DFT results

The neutral In_Ga defect (next to 1 Ga and 3 Se) in Ga₂In₂Se₃Te (#1) (biaxial ε_∥ = +1%, (100) plane in the ordered lattice's basis, cell size 32 atoms, μ_i at pure-element values) was studied in PET-OMat-S+D3(BJ) (machine-learned potential), where its formation enthalpy equals -0.03 eV.
The neutral V_Cd defect (site 5 of 5) in Cd₅SSe₅Zn (#6) (cell size N_atoms = 24) was studied in PBE+D3(BJ), where its calculated width of the largest electronic gap close to E_F equals 0.737 eV and its calculated energy gap between occupied and unoccupied states equals 0.000 eV.